Calculated properties

compound, case, theory, remark, (0/-1) charge transition level above the VBM of amorphous In₃GaZn₂O₈ [eV]
an In vacancy with added H near the interface of amorphous Al2O3 on amorphous In3GaZn2O8, 2.3 Å into the amorphous In3GaZn2O8 from interface 1, TASK, one site in one model; a metastable level in HSE06; the glass itself may hold the carrier; the same calculation in HSE06 missed its lab check, 1.23
hydrogen interstitial close to the amorphous HfO₂/amorphous In₃GaZn₂O₈ interface, "6.3 Å inside a-In₃GaZn₂O₈ from interface 1, coordinated by 1 O (q = +1) or 2 In (q = -1)", HISS, one site in one model; a metastable level in HSE06; its depth differs with its charge; the same calculation in HSE06 missed its lab check, 1.63